DFT results

Calculations on interstitial Ir in amorphous Ru<sub>70</sub>Ta<sub>30</sub> (initial guess: largest voids, structure relaxed, mean across sites) with r2SCAN (remark: a learned potential made the glass) yield an Ir Bader charge at the local minimum of -1.08 e, a Bader volume of Ir at its equilibrium site of 18.2 Å3, an atomic magnetic moment of Ir at a local energy minimum of 0.0 Bohr magnetons and a shortest Ir–X distance (X = any atom), relaxed geometry of 2.53 Å.
Calculations on substitutional Ir on the Mo site in amorphous MoN (averaged over sites) with r2SCAN (remark: a learned potential made the glass) yield a Bader charge on the Ir atom of 0.40 e, an Ir Bader volume of 15.2 Å3, an atomic magnetic moment of Ir of 0.0 Bohr magnetons and a shortest Ir–X distance (X = any atom) of 2.04 Å.
With r2SCAN, we obtain for interstitial Ir in amorphous HfSiO<sub>4</sub> (charge state 0, averaged over cells) (remark: a learned potential made the glass) a Bader charge of Ir at the transition state of migration of 0.08 e, a total magnetic moment at the transition state of migration of 1 Bohr magnetons, a closest-atom distance from Ir in the transition-state configuration for migration of 2.09 Å and a host strain energy at the saddle point of the hop of 1.71 eV.
Calculations on an extra Ir atom in amorphous W2C (relaxed from the largest voids, mean over sites) with r2SCAN (remark: a learned potential made the glass) yield an Ir Bader charge at the local minimum of -0.73 e, a Bader volume of Ir at its equilibrium site of 16.7 Å3, an atomic magnetic moment of Ir at a local energy minimum of 0.0 Bohr magnetons and a shortest Ir–X distance (X = any atom), relaxed geometry of 2.10 Å.
With r2SCAN, we obtain for interstitial Ir in amorphous Ni<sub>50</sub>Zr<sub>50</sub> (initial guess: largest voids, structure relaxed, mean across sites) (remark: a learned potential made the glass) an Ir Bader charge at the local minimum of -1.80 e, a Bader volume of Ir at its equilibrium site of 23.6 Å3, an atomic magnetic moment of Ir at a local energy minimum of 0.0 Bohr magnetons and a shortest Ir–X distance (X = any atom), relaxed geometry of 2.57 Å.
Calculations on an Ir atom (bonded to 6 C, and to 3 Ir of the surface) of intact adsorbed (1,3-cyclohexadiene)(methylcyclopentadienyl)iridium on clean Ir(111) surface (0.98 nm⁻² coverage) with r²SCAN on r²SCAN+rVV10 geometries (remark: partly dissociated, with a bond stretched by over 18%) yield a ground-state q<sub>Bader</sub>(Ir) of 0.37 e, a Bader charge of Ir with the core hole (hole charge included) of 0.18 e and a ΔN<sub>Bader</sub> of the adsorbate (core-hole state minus ground state, overestimates charge transfer) of 1.01.
With r²SCAN+rVV10, we obtain for single Ir atom on free-standing monolayer 1H-MoSe<sub>2</sub> with one Se of the top layer substituted by O (adatom binding site reached from the lower side) a Bader charge on the Ir atom of -0.08 e, a site-projected moment of Ir (Hirshfeld scheme) of 0.53 Bohr magnetons, a total magnetic moment of 1 Bohr magnetons, a r<sub>min</sub>(Ir–Se) of 2.33 Å and a r<sub>min</sub>(Ir–Mo) of 2.71 Å.
Calculations on Ir substituting for Mo at the unstable stacking fault for 1/2[11-1] slip on (112) in Mo (space group Im-3m) with r2SCAN yield a Q<sub>Bader</sub>(Ir), site nearest the fault plane of -1.32 e, a nearest-neighbour distance of Ir at the site closest to the fault plane of 2.63 Å, a Bader charge of Ir far from the fault of -1.39 e, a distance between Ir and its closest neighboring atom, far from the fault of 2.761 Å and a V<sub>rel</sub> (far from the fault) of -1.3 Å3.
Calculations on substitutional Ir on the Ti site in amorphous Ti<sub>35</sub>Al<sub>15</sub>N<sub>50</sub> (averaged over sites) with r2SCAN (remark: a learned potential made the glass) yield a Bader charge on the Ir atom of 0.04 e, an Ir Bader volume of 19.5 Å3, an atomic magnetic moment of Ir of 0.0 Bohr magnetons and a shortest Ir–X distance (X = any atom) of 2.03 Å.
Calculations on Ir on W's site in amorphous Ru46W28N26 (mean over sites) with r2SCAN (remark: a learned potential made the glass) yield a Bader charge on the Ir atom of -0.04 e, an Ir Bader volume of 15.9 Å3, an atomic magnetic moment of Ir of 0.0 Bohr magnetons and a shortest Ir–X distance (X = any atom) of 2.05 Å.
Calculations on an extra Ir atom in amorphous Ru72B28 (relaxed from the largest voids, mean over sites) with r2SCAN (remark: a learned potential made the glass) yield an Ir Bader charge at the local minimum of -0.45 e, a Bader volume of Ir at its equilibrium site of 15.8 Å3, an atomic magnetic moment of Ir at a local energy minimum of 0.0 Bohr magnetons and a shortest Ir–X distance (X = any atom), relaxed geometry of 2.12 Å.
Calculations on one iridium atom on an unsupported GaS monolayer with one sulfur vacancy on the upper side (adatom binding site reached from the lower side) with r²SCAN+rVV10 yield a Bader charge on the Ir atom of 0.12 e, a site-projected moment of Ir (Hirshfeld scheme) of 0.79 Bohr magnetons, a total magnetic moment of 1 Bohr magnetons and a r<sub>min</sub>(Ir–S) of 2.32 Å.